| Formula | Symmetry | Case | Theory | CBM depth below vacuum [eV] | measured |
|---|---|---|---|---|---|
| AgInTeS | Cc | (1 1 0) face, outermost layer Ag, subsurface Te, from the bulk band edges | r²SCAN+rVV10 | 4.8 | - |
| orthorhombic ruthenium ditelluride | - | (1 0 1) face, outermost layer Te, subsurface Ru, from the bulk band edges | r2SCAN | 4.2 | - |
| Rb2HgSnTe4 | I-42m | (1 0 1) face, outermost layer half a layer of RbSn, subsurface Te, from the bulk band edges | r²SCAN+rVV10 | 3.8 | - |
| h-BN | P63/mmc | (0001) surface, ending in BN over BN, from the bulk band edges | HSE06 | 1.7 | BN (cubic, F-43m): electron affinity = -0.3 eV |
| BaGa2As2 | P21/c | (1 0 0) face, outermost layer Ba, subsurface As, from the bulk band edges | HSE06 | 1.2 | - |
| Mg3WN4 | Pmn21 | (110) surface, ending in Mg over N and Mg, from the bulk band edges | HSE06 | 0.6 | - |
| Ca4ZrN4 | P-1 | (2 -2 1) face, outermost layer Ca4ZrN4, subsurface Ca4ZrN4, from the bulk band edges | HSE06 | 0.9 | - |
| MnTiVSe2S2 | Cm | (0 0 1) face, outermost layer Se, subsurface TiS, from the bulk band edges | HSE06 | 4.3 | - |